First-principles data

With DFT-r2SCAN, we obtain for BaSrAgIn (Amm2) a mean Bader basin volume V_Bader of Ba of 34.2 Å³, a mean Bader basin volume V_Bader of Sr of 25.4 Å³, a mean Bader basin volume V_Bader of Ag of 41.2 Å³ and a mean Bader basin volume V_Bader of In of 46.7 Å³. Calculations on olivine-type NaEuGeO₄ with DFT-r2SCAN yield a mean Bader basin volume V_Bader of Na of 8.3 Å³, a mean Bader basin volume V_Bader of Eu of 16.0 Å³, a mean Bader basin volume V_Bader of Ge of 8.1 Å³ and a mean Bader basin volume V_Bader of O of 17.0 Å³. With DFT-r2SCAN, we obtain for La₂Ni₃Ge₅ (No. 72) a mean Bader basin volume V_Bader of La of 20.7 Å³, a mean Bader basin volume V_Bader of Ni of 14.5 Å³ and a mean Bader basin volume V_Bader of Ge of 18.3 Å³. Calculations on TmPO₄ (No. 141) with DFT-r2SCAN yield a mean Bader basin volume V_Bader of Tm of 11.5 Å³, a mean Bader basin volume V_Bader of P of 2.7 Å³ and a mean Bader basin volume V_Bader of O of 13.7 Å³. Calculations on Ti₃PdN (No. 140) with DFT-r2SCAN yield a mean Bader basin volume V_Bader of Ti of 10.2 Å³, a mean Bader basin volume V_Bader of Pd of 26.3 Å³ and a mean Bader basin volume V_Bader of N of 11.4 Å³. Calculations on Ba₃MoN₄ (No. 61) with DFT-r2SCAN yield a mean Bader basin volume V_Bader of Ba of 27.1 Å³, a mean Bader basin volume V_Bader of Mo of 11.9 Å³ and a mean Bader basin volume V_Bader of N of 19.7 Å³. Calculations on PtCu₆Au₅ (No. 71) with DFT-r2SCAN yield a mean Bader basin volume V_Bader of Pt of 17.8 Å³, a mean Bader basin volume V_Bader of Cu of 10.9 Å³ and a mean Bader basin volume V_Bader of Au of 17.7 Å³. Calculations on KAg₂Sb₂ (No. 12) with r2SCAN+rVV10 yield a mean Bader basin volume V_Bader of K of 20.3 Å³, a mean Bader basin volume V_Bader of Ag of 23.0 Å³ and a mean Bader basin volume V_Bader of Sb of 32.6 Å³.